Relaxed structures from a DFT study of CF3COOH adsorbed on bare monoclinic ZrO2(-111)

They can include metastable forms and reference structures, such as a clean host or a free molecule. Learned potentials proposed many of the starting structures, and made any amorphous part.

A slab (C2F3HO74Zr36), relaxed in r2SCAN+rVV10 with the first 36 atoms held:
116
Lattice="11.9703 0 0 -4.9808 11.1149 0 0 0 30" pbc="T T F"
O 8.003 3.232 5
O 2.352 6.937 5
O -3.298 10.642 5
O 10.682 0.442 5.446
O 5.032 4.147 5.446
O -0.619 7.852 5.446
O 4.436 0.532 5.537
O -1.214 4.237 5.537
O 5.106 7.942 5.537
O 8.232 0.659 5.926
Zr 9.528 2.347 5.899
O 2.582 4.364 5.926
Zr 3.877 6.052 5.899
O -3.069 8.069 5.926
Zr -1.773 9.757 5.899
O 1.8 2.027 6.142
O 8.12 5.732 6.142
O 2.47 9.437 6.142
Zr 3.832 2.599 6.155
Zr -1.819 6.304 6.155
Zr 4.501 10.009 6.155
Zr 6.307 0.128 6.431
Zr 0.589 0.353 6.428
Zr 0.657 3.833 6.431
Zr 6.909 4.058 6.428
Zr 6.976 7.538 6.431
Zr 1.258 7.763 6.428
O 5.876 2.143 6.948
O 0.226 5.848 6.948
O 6.546 9.553 6.948
O -0.562 2.257 7.149
O 5.758 5.962 7.149
O 0.108 9.667 7.149
O 8.593 3.098 7.498
O 2.943 6.803 7.498
O -2.708 10.508 7.498
O 3.774 2.944 8.14
O -1.874 6.671 8.138
O 4.441 10.38 8.134
O 6.697 0.217 8.512
O 1.044 3.913 8.512
O 7.361 7.619 8.511
O 0.244 0.314 8.733
O 6.562 4.004 8.737
O 0.917 7.717 8.741
Zr -0.114 5.779 9.047
Zr 5.544 2.057 9.053
Zr 6.208 9.488 9.074
O 4.25 0.469 9.212
O -1.403 4.182 9.194
O 4.922 7.878 9.207
Zr -0.288 2.294 9.291
Zr 6.049 6 9.282
Zr 0.404 9.708 9.293
Zr 8.609 3.616 9.501
Zr 2.97 7.314 9.516
Zr -2.687 10.978 9.505
O 9.743 1.743 9.619
O 4.083 5.422 9.579
O -1.543 9.129 9.602
Zr 2.811 3.847 9.743
Zr 8.472 0.119 9.779
Zr -2.863 7.551 9.769
O 1.786 1.872 10.078
O 8.102 5.607 10.065
O 2.458 9.304 10.083
O 7.3 1.979 10.312
O 1.643 5.677 10.295
O -3.986 9.393 10.276
O 5.201 10.352 10.65
O 4.57 2.944 10.674
O -1.092 6.641 10.672
O -0.219 2.863 11.327
O 6.037 6.444 11.303
O 0.451 10.241 11.311
O 8.91 3.668 11.635
O 3.255 7.322 11.645
O -2.378 11.05 11.672
O 2.459 3.735 11.846
O 8.149 0.067 11.915
O -3.201 7.482 11.874
Zr 1.522 1.768 12.232
O 0.188 0.232 12.397
Zr 7.676 2.079 12.389
Zr 7.728 5.577 12.374
Zr 2.027 5.748 12.376
Zr 2.125 9.237 12.375
Zr -3.619 9.488 12.467
Zr -1.124 7.019 12.646
O 0.907 7.558 12.642
Zr 4.514 3.303 12.656
O 6.547 3.882 12.668
O 6.387 8.922 12.668
Zr 5.191 10.703 12.718
Zr -1.287 3.598 12.83
O 5.766 1.547 12.929
O 0.12 5.204 12.932
Zr 5.113 7.273 12.883
Zr -0.485 10.934 12.925
O -1.622 9.028 13.181
O 3.294 1.742 13.347
O 9.557 1.79 13.289
O 3.894 5.339 13.268
O -2.344 5.447 13.335
O 3.973 9.111 13.36
O 6.656 6.418 13.8
O 1.041 10.059 13.811
O 0.357 2.628 13.878
O -3.825 10.034 14.615
H 0.264 2.137 14.701
O 6.003 10.735 14.818
C 7.157 10.507 15.226
F 0.601 1.211 16.637
C -4.54 10.973 16.677
F -3.434 10.45 17.189
F 6.411 10.71 17.488

A slab (C2F3HO74Zr36), relaxed in r2SCAN+rVV10 with the first 36 atoms held:
116
Lattice="11.9703 0 0 -4.9808 11.1149 0 0 0 30" pbc="T T F"
O 8.003 3.232 5
O 2.352 6.937 5
O -3.298 10.642 5
O 10.682 0.442 5.446
O 5.032 4.147 5.446
O -0.619 7.852 5.446
O 4.436 0.532 5.537
O -1.214 4.237 5.537
O 5.106 7.942 5.537
O 8.232 0.659 5.926
Zr 9.528 2.347 5.899
O 2.582 4.364 5.926
Zr 3.877 6.052 5.899
O -3.069 8.069 5.926
Zr -1.773 9.757 5.899
O 1.8 2.027 6.142
O 8.12 5.732 6.142
O 2.47 9.437 6.142
Zr 3.832 2.599 6.155
Zr -1.819 6.304 6.155
Zr 4.501 10.009 6.155
Zr 6.307 0.128 6.431
Zr 0.589 0.353 6.428
Zr 0.657 3.833 6.431
Zr 6.909 4.058 6.428
Zr 6.976 7.538 6.431
Zr 1.258 7.763 6.428
O 5.876 2.143 6.948
O 0.226 5.848 6.948
O 6.546 9.553 6.948
O -0.562 2.257 7.149
O 5.758 5.962 7.149
O 0.108 9.667 7.149
O 8.593 3.098 7.498
O 2.943 6.803 7.498
O -2.708 10.508 7.498
O 3.776 2.974 8.139
O -1.878 6.673 8.131
O 4.451 10.371 8.141
O 6.7 0.22 8.51
O 1.042 3.906 8.514
O 7.366 7.63 8.511
O 0.253 0.311 8.735
O 6.56 4.01 8.736
O 0.911 7.72 8.739
Zr 5.536 2.074 9.05
Zr 6.214 9.472 9.049
Zr -0.109 5.783 9.074
O 4.245 0.476 9.158
O -1.398 4.165 9.209
O 4.916 7.89 9.203
Zr -0.284 2.297 9.284
Zr 6.05 6.011 9.291
Zr 0.399 9.705 9.293
Zr 8.609 3.61 9.503
Zr 2.957 7.301 9.527
Zr -2.673 11.009 9.486
O 9.733 1.726 9.588
O 4.109 5.431 9.612
O -1.547 9.144 9.636
Zr 8.453 0.136 9.753
Zr 2.8 3.865 9.763
Zr -2.832 7.522 9.773
O 1.791 1.896 10.078
O 8.092 5.597 10.075
O 2.465 9.305 10.066
O 7.294 1.982 10.305
O 1.667 5.679 10.273
O -3.996 9.397 10.301
O -1.154 6.59 10.647
O 4.549 2.925 10.677
O 5.266 10.382 10.674
O -0.246 2.732 11.338
O 6.092 6.572 11.303
O 0.468 10.351 11.281
O 8.936 3.627 11.633
O -2.407 11.103 11.628
O 3.279 7.343 11.68
O 8.139 0.063 11.862
O 2.439 3.762 11.88
O -3.165 7.483 11.897
O 0.813 7.623 12.223
Zr 1.536 1.793 12.252
Zr 2.119 9.233 12.316
Zr 7.684 2.057 12.387
Zr 7.75 5.576 12.372
Zr -3.611 9.501 12.374
Zr 2.03 5.798 12.453
O 6.564 3.88 12.577
Zr 4.533 3.325 12.653
O 0.091 5.182 12.743
Zr -1.122 7.036 12.706
Zr 5.196 10.714 12.652
O 0.267 0.22 12.783
Zr -1.273 3.616 12.817
Zr 5.132 7.263 12.912
O 6.444 8.975 12.887
Zr -0.483 10.956 12.913
O 5.805 1.554 13.008
O 4.025 5.316 13.177
O -1.747 9.164 13.233
O 3.309 1.744 13.344
O 9.581 1.704 13.294
O -2.351 5.414 13.335
O 3.997 9.18 13.33
O 6.672 6.379 13.804
O 0.999 9.97 13.782
O 0.358 2.708 13.92
H 0.141 2.01 14.546
O 1.926 6.679 14.488
O -0.258 7.174 14.753
C 0.938 7.18 15.09
C 1.277 7.842 16.446
F 2.457 8.461 16.4
F 0.349 8.719 16.817
F 1.347 6.882 17.389

A slab (C2F3HO74Zr36), relaxed in r2SCAN+rVV10 with the first 36 atoms held:
116
Lattice="11.9703 0 0 -4.9808 11.1149 0 0 0 30" pbc="T T F"
O 8.003 3.232 5
O 2.352 6.937 5
O -3.298 10.642 5
O 10.682 0.442 5.446
O 5.032 4.147 5.446
O -0.619 7.852 5.446
O 4.436 0.532 5.537
O -1.214 4.237 5.537
O 5.106 7.942 5.537
O 8.232 0.659 5.926
Zr 9.528 2.347 5.899
O 2.582 4.364 5.926
Zr 3.877 6.052 5.899
O -3.069 8.069 5.926
Zr -1.773 9.757 5.899
O 1.8 2.027 6.142
O 8.12 5.732 6.142
O 2.47 9.437 6.142
Zr 3.832 2.599 6.155
Zr -1.819 6.304 6.155
Zr 4.501 10.009 6.155
Zr 6.307 0.128 6.431
Zr 0.589 0.353 6.428
Zr 0.657 3.833 6.431
Zr 6.909 4.058 6.428
Zr 6.976 7.538 6.431
Zr 1.258 7.763 6.428
O 5.876 2.143 6.948
O 0.226 5.848 6.948
O 6.546 9.553 6.948
O -0.562 2.257 7.149
O 5.758 5.962 7.149
O 0.108 9.667 7.149
O 8.593 3.098 7.498
O 2.943 6.803 7.498
O -2.708 10.508 7.498
O 3.771 2.97 8.134
O -1.876 6.65 8.14
O 4.446 10.376 8.138
O 6.692 0.209 8.51
O 1.047 3.922 8.512
O 7.364 7.618 8.512
O 0.247 0.307 8.741
O 6.564 4.019 8.733
O 0.912 7.71 8.737
Zr 6.207 9.485 9.047
Zr 5.539 2.079 9.074
Zr -0.106 5.762 9.053
O 4.252 0.468 9.206
O -1.4 4.174 9.211
O 4.917 7.887 9.194
Zr -0.265 2.299 9.292
Zr 6.032 5.999 9.291
Zr 0.399 9.705 9.282
Zr 8.614 3.568 9.505
Zr 2.959 7.322 9.501
Zr -2.68 11.019 9.516
O 9.757 1.719 9.602
O 4.093 5.448 9.619
O -1.567 9.127 9.579
Zr -2.84 7.552 9.743
Zr 8.438 0.142 9.769
Zr 2.821 3.825 9.779
O 1.789 1.895 10.083
O 8.107 5.578 10.078
O 2.451 9.312 10.065
O 7.315 1.983 10.276
O 1.65 5.684 10.312
O -4.007 9.382 10.295
O 4.532 2.942 10.65
O -1.08 6.649 10.674
O 5.228 10.346 10.672
O -0.218 2.832 11.31
O 6.102 6.569 11.327
O 0.388 10.152 11.303
O 3.26 7.374 11.635
O -2.395 11.028 11.645
O 8.924 3.64 11.672
O -3.191 7.44 11.846
O 8.1 0.073 11.874
O 2.498 3.773 11.914
Zr 7.843 5.473 12.231
Zr 1.456 1.828 12.375
O 6.508 3.937 12.393
Zr 2.026 5.785 12.388
Zr 2.078 9.283 12.374
Zr -3.623 9.453 12.376
Zr 7.682 2.079 12.466
O 0.238 0.149 12.641
Zr 5.196 10.724 12.646
O 5.718 1.514 12.67
Zr 4.522 3.295 12.717
Zr -1.137 7.009 12.656
O 0.897 7.588 12.666
Zr 5.033 7.304 12.83
Zr -1.154 3.525 12.925
O 0.116 5.253 12.93
O 6.441 8.91 12.932
Zr -0.537 10.979 12.883
O 9.679 1.619 13.181
O -2.356 5.447 13.347
O 3.907 5.496 13.289
O -1.756 9.045 13.268
O 3.976 9.152 13.335
O 3.304 1.702 13.359
O 0.372 2.65 13.811
O 1.006 10.123 13.799
O 6.678 6.332 13.878
O 7.48 2.633 14.613
H 6.588 5.846 14.704
O 5.337 3.331 14.816
C 6.491 3.103 15.225
C 6.758 3.559 16.679
F 6.898 4.914 16.655
F 7.872 3.046 17.186
F 5.742 3.271 17.487
